compound; symmetry; case; measured; theory; remark; result
orthorhombic Li₄ON₂; #44; -; -; r²SCAN; -; "mass per unit volume 1.83 g/cm³; formation energy ΔE_cp relative to the most competing phases 160 meV atom⁻¹; cohesion energy 3.59 eV atom⁻¹; N(E_F) 0.07 per eV per atom"
TmBiO3; R-3; (0001) surface; -; r²SCAN; -; surface formation energy 0.21 J/m^2
tetragonal In₄GaN₅; #82; gap: HSE06, wavelength: 193, period: 100, width: 30, height: 150; -; r2SCAN with the gap of HSE06, with independent particles; -; "n (film, λ = 193 nm) 2.46; imaginary refractive index k of the film at 193 nm 1.07"
orthorhombic SrSi₂O₅; #62; -; -; r2SCAN+rVV10; -; atomic volume 13.6 Å³/atom
Al2Te3; Cmc21; gap: HSE06, wavelength: 589, thickness: 500; -; r²SCAN; -; computed Kane energy parameter of the lowest vertical band-to-band transition 0.09 eV
rhombohedral ZnSiO₃; #161; -; -; PBE0; -; E_g^PBE0 6.58 eV
monoclinic TlFeF₄; #11; -; -; r2SCAN+U; -; "maximum on-site magnetic moment 4.04 μ_B; J_s 0.00 T; lowest energy among non-FM spin configurations, referenced to FM -97 meV per magnetic atom"
Si2ON2; Cmc21; -; -; DD-RSH-CAM; -; computed E_gap 8.24 eV
rhombohedral V₃ON; #148; (21̄1̄3) face; -; r²SCAN; -; electron work function 3.90 eV
tetragonal KNa₃(N₃)₄; #89; -; -; r²SCAN; -; magnetization M 0.00 Bohr magnetons per atom
orthorhombic DyNiSn; #62; -; -; r²SCAN; -; heat of formation -0.71 eV atom⁻¹
HfTi4InGaC3; R3m; spin-orbit: if heavy; -; the Boltzmann equation for a metal (on r2SCAN's electron-phonon coupling, with PBEsol's spin-orbit correction); -; "ρ_ph(300 K) 16.58 uOhm cm; minimum over directions of the phonon-limited resistivity ρ at 300 K (r2SCAN, with SOC correction if any) 11.52 uOhm cm; ratio of worst-direction to best-direction resistivity in r2SCAN, after any SOC correction 11.75; electronic mean free path ℓ at T = 300 K from r²SCAN, with any spin–orbit coupling correction included 12.8 nm; τ_Drude (300 K, r2SCAN, SOC-corrected where applicable) 25.2 fs; ρ(300 K) for 8 nm × 8 nm wire (r2SCAN, SOC-corrected where applicable) 20.2 uOhm cm"
tetragonal Li₃MgPd₂H₁₂; #115; -; -; r²SCAN; -; "mass per unit volume 3.12 g/cm³; formation energy ΔE_cp relative to the most competing phases 79 meV atom⁻¹; cohesion energy 2.56 eV atom⁻¹; N(E_F) 0.09 per eV per atom"
orthorhombic LaBO₃; #51; -; LaBO3 (high-temperature monoclinic, P21/m): density 5.12 g/cm³ (X-ray density); r²SCAN; -; "mass per unit volume 4.92 g/cm³; formation energy ΔE_cp relative to the most competing phases 41 meV atom⁻¹; cohesion energy 7.03 eV atom⁻¹"
orthorhombic MoRe₂Os; #25; -; -; r²SCAN; -; bulk modulus B 361 GPa
tetragonal RhVO₄; #109; -; -; r2SCAN+U; without LO-TO splitting; highest phonon wavenumber at q = 0 (without LO–TO splitting) 802 cm^-1